Simulation summary

* Ca1 Ge3 V1 [P6_3/mmc, No. 194], (11-20) slab, 6.1 Å thick layer: HSE06 hybrid DFT density of states within about 0.2 eV of the Fermi level 0.500 states/eV per atom
* Rh3 Sc2 Ti1 [P4/mmm, No. 123]: r2SCAN meta-GGA lattice constant a 3.139 Å, lattice constant c 9.783 Å, density 7.693 g/cm³, mean distance to the nearest neighbour 2.718 Å, shortest distance between two atoms 2.671 Å
* hexagonal BaBr2 [P-62m]: r2SCAN meta-GGA lattice constant a 8.539 Å, lattice constant c 4.879 Å, density 4.805 g/cm³, mean distance to the nearest neighbour 3.321 Å, shortest distance between two atoms 3.224 Å [experiment: BaBr2 (orthorhombic, Pnma): density 4.79 g/cm³ (298 K)]
* BeCdSi2P4 [I-4]: DFT (PBEsol) elastic Debye temperature 491.9 K
* ordered In1.5Ga0.5O3 [R-3, No. 148], Zn_Ga defect (site 2 of 2), 1 out of 4: r2SCAN meta-GGA lattice constant a 8.960 Å, lattice constant c 10.58 Å, mean distance from the doped site to its 6 nearest neighbours 2.069 Å, change in volume per atom 0.511 %
* Ag1 Al4 Cu1 [P3m1, No. 156], Ag_Al[0] defect (site 4 of 4), 24-atom cell, chemical potentials of the pure elements: OFR2 formation energy 0.2 eV
* Ag1 Au1 Mg1 Ti1 [F-43m, No. 216], (110) slab, 9.1 Å thick layer: r2SCAN meta-GGA density of states within about 0.2 eV of the Fermi level 0.758 states/eV per atom
* Ir8 Pt1 [I4/mmm, No. 139]: SG4 density of states within about 0.4 eV of the Fermi level 1.028 states/eV per atom